Crystal	Symmetry	Case	Method	Remark	Result
Sr$_{4}$Y$_{6}$Si$_{6}$O$_{25}$	P$\bar{6}$	-	DFT (r2SCAN)	-	electron self-trapping energy 0.85 eV; depth of the self-trapped electron's level 2.76 eV; depth of the level of an electron self-trapped on Y 2.76 eV
TiTa$_{6}$V$_{12}$WS$_{38}$	P3	-	DFT (r2SCAN)	-	density 4.67 g/cm³; cohesive energy 5.07 eV/atom; states at Fermi level 0.199 per eV per atom
intermetallic Ca$_{2}$Pd$_{3}$Ag$_{14}$	R$\bar{3}$m	-	DFT (r2SCAN)	-	magnetic moment 0.00 μB per atom
B$_{4}$C	Cm	(021) surface plane	DFT (r2SCAN)	may be polar	surface energy 3.40 J/m²
intermetallic Sr$_{6}$Rh	Pnma	(010) surface plane	RPBE	-	adsorption energy of whole N2 in RPBE -0.74 eV
lead bromide PbBr$_{2}$	P$\bar{3}$m1	(10$\bar{1}$3) surface plane	r²SCAN+rVV10	perhaps lowered by a distortion	surface energy 0.18 J/m²
calcium cadmium tin telluride Ca$_{2}$CdSnTe$_{4}$	P4/mmm	-	r²SCAN+rVV10	-	formation energy -1.11 eV per atom
lithium magnesium indium telluride LiMg$_{2}$InTe$_{4}$	I$\bar{4}$	(101) surface plane	r²SCAN+rVV10	may be polar	surface energy 0.57 J/m²
vanadium molybdenum oxide V$_{2}$Mo$_{3}$O$_{12}$	Pbcn	(100) surface plane, on: cation	r²SCAN+U	-	adsorption energy of H2O on a metal or metalloid ion -1.03 eV; adsorption energy of NH3 on a metal or metalloid ion -1.44 eV; adsorption energy of H2O on a metal or metalloid ion less that of NH3 0.41 eV
Sc$_{2}$GeO$_{5}$	C2/c	-	DFT (r2SCAN)	-	shear modulus 67 GPa; Young's modulus 176 GPa
CeMn26Co27	Pm-3m	-	DFT (r2SCAN)	-	volume 11.8 Å³ per atom
HfTa2Nb2W12Os2	C2/m	-	DFT (r2SCAN)	-	energy above competing phases 21 meV/atom; cohesive energy 7.90 eV/atom; states at Fermi level 0.30 per eV per atom
zinc uranium oxide ZnUO$_{4}$	P2$_{1}$/c	-	DFT (r2SCAN)	-	formation energy -2.69 eV per atom
Ge2As2S6ClF	Cm	-	HSE06+D3	-	magnetic moment 0.00 μB per atom
intermetallic Mn$_{3}$Pd$_{6}$Pb	P4/mmm	(001) surface plane	DFT (r2SCAN)	on the Pd side of (001), next to Pd	barrier to splitting adsorbed H2S in r2SCAN 0.13 eV; transition-state energy for splitting H2S in r2SCAN -0.41 eV
MgSnO3	R3c	-	r²SCAN+rVV10	-	density 5.75 g/cm³; energy above competing phases 0 meV/atom; cohesive energy 5.15 eV/atom
intermetallic Ta$_{3}$Ru$_{8}$Al$_{5}$	I4/mmm	-	DFT (r2SCAN)	-	formation energy -0.81 eV per atom
hexagonal CuS	-	(10$\bar{1}$0) surface plane	DFT (r2SCAN)	-	work function 5.19 eV
Ag3VS4	P-43m	-	r²SCAN+rVV10	-	density 4.77 g/cm³; energy above competing phases 32 meV/atom; cohesive energy 3.78 eV/atom
mercury cadmium telluride HgCd$_{3}$Te$_{4}$	I$\bar{4}$2m	-	r²SCAN+rVV10	-	density 6.28 g/cm³; energy above competing phases 3 meV/atom; cohesive energy 2.27 eV/atom
Na$_{2}$Ag$_{2}$GaAl$_{3}$O$_{8}$	P1	(101) surface plane	DFT (r2SCAN)	-	surface energy 1.23 J/m²
intermetallic Rh$_{2}$InGa	Fm$\bar{3}$m	(331) surface plane	r²SCAN+rVV10	-	surface energy 1.63 J/m²
Zn$_{16}$Ge$_{15}$BiSb$_{31}$Te	P1	-	HSEsol	-	computed band gap 0.63 eV
zinc tantalum oxide ZnTa$_{2}$O$_{6}$	P$\bar{3}$1m	-	NEVPT2	-	energy of Ni²⁺'s ³T2 band 0.98 eV; energy of Ni²⁺'s ³T1(F) band 1.67 eV; energy of Ni²⁺'s ³T1(P) band 3.30 eV
intermetallic Sc$_{4}$InGa	P$\bar{6}$m2	-	DFT (r2SCAN)	the magnetic order is undecided	magnetic moment 0.31 μB per atom
beta-Y2Si2O7	C2/m	-	HSE06 with spin-orbit coupling where it matters, at 300 K	-	density-of-states mass of the electrons in HSE06 0.54 mₑ
calcium gallium aluminum oxide Ca$_{4}$Ga$_{7}$AlO$_{16}$	P2$_{1}$	-	DFT (r2SCAN)	-	volume 12.9 Å³ per atom
Ba2ZnSe3	Pnma	-	r²SCAN+rVV10	-	mean surface energy of the equilibrium shape 0.57 J/m²; share of the equilibrium shape on its main form of face 32 %; flatness of the equilibrium shape 1.05; elongation of the equilibrium shape 1.09; sphericity of the equilibrium shape 0.92; formation energy of a 5 nm particle -1.754 eV per atom
RbCa$_{2}$Th$_{2}$Ti$_{4}$VO$_{16}$	P2$_{1}$/c	-	DFT (r2SCAN)	-	volume 12.8 Å³ per atom
Pd5Au2Hg2Sb	Cmmm	(010) surface	DFT (r2SCAN)	-	work function 4.48 eV
yttrium titanium oxide Y$_{3}$TiO$_{6}$	Ia$\bar{3}$	-	r²SCAN+U	the magnetic order is undecided	magnetic moment 0.10 μB per atom
strontium cerium oxide SrCe$_{2}$O$_{4}$	Cc	-	DFT (r2SCAN)	-	bulk modulus 97 GPa